Simulation summary

compound  space group  case  method  remark  result
tin cadmium telluride (SnCdTe2)  R-3m  -  DFT (PBEsol)  -  N(E) within ~0.2 eV of EF 0.276 states/eV per atom; Fermi-surface average of vF 6.537 10⁵ m/s
Bi2MnFeO6  R3  -  DFT (PBEsol)  -  N(E) within ~0.2 eV of EF 0.409 states/eV per atom; spin polarisation in the vicinity of the Fermi level -96.46 %; highest spin moment of any atom 3.470 μB
A15 V3Ga  Pm-3n  +3.38% shear strain between [110] and [001]  r2SCAN meta-GGA  -  N(E) within ~0.2 eV of EF 1.637 states/eV per atom; strain energy per atom 0.544 meV per atom; tangential stress 0.550 GPa
Pt2Pd2GeNi  Pmmm  on the lattice of Pt2Pd2GeSi  DFT-LDA  -  N(E) within ~0.2 eV of EF 0.982 states/eV per atom; spin polarisation in the vicinity of the Fermi level -53.45 %; highest spin moment of any atom 0.794 μB
κ-Fe3AlC  -  -  r2SCAN meta-GGA  -  N(E) within ~0.2 eV of EF 0.762 states/eV per atom; spin polarisation in the vicinity of the Fermi level -53.39 %; highest spin moment of any atom 2.109 μB
Y4BiAsO4  C2/m  -1.5% uniaxial strain along [010]  DFT (PBEsol)  -  N(E) within ~0.2 eV of EF 0.128 states/eV per atom; strain energy per atom 1.541 meV per atom; uniaxial tensile stress (negative in compression) -1.482 GPa
AuCu3In4 intermetallic  P2/m  -  PW91  -  N(E) within ~0.2 eV of EF 0.436 states/eV per atom
Ag2InSn intermetallic  P3m1  -  DFT-LDA  doubtful  N(E) within ~0.2 eV of EF 0.322 states/eV per atom